{"compound": "B substituting for Si at the metastable form of the coincidence interface of C54 TiSi2(001) with N-terminated TiN(111)", "system": "area per solute 1.38 nm², commensurate at 7:19 surface cells, twist angle of 4.2°, in-plane strains of -3.1% and -3.6% in TiN, lattice axes labelled a < b < c", "method": "r2SCAN meta-GGA", "remark": "not checked against measurements; an idealized interface, with no sites tried inside the TiN; the clean interface may be only metastable; the fracture surfaces are metastable; may depend strongly on the coverage; the host has moments that may be an artifact; the conductor would break within itself first", "energy to move a solute from a substitutional site in bulk TiSi2 to the TiSi2 fracture surface (negative if bound) [eV]": -2.12}